Simulation summary

MgSn2O5 (Cmcm, orthorhombic), O-site vacancy (V_O), site 8f at 0 0.05 0.12 by DD-RSH-CAM (remark: further charges may be stable) -> transition level ε(+2/+1) measured from the VBM 3.84 eV, transition level ε(+2/+1) measured down from the CBM 1.39 eV, transition level ε(+1/0) measured from the VBM 3.98 eV, transition level ε(+1/0) measured down from the CBM 1.25 eV
monoclinic ZrO2 (P21/c), Cl on O's site next to interstitial O by PBE0 (remark: Cl_O–O_i(+5) has rearranged away from the named sites; the host may rearrange around Cl_O–O_i(+5); Cl_O–O_i(+5) may not be converged; Cl_O–O_i(+3) has rearranged away from the named sites) -> transition level ε(+5/+3) measured from the VBM 0.73 eV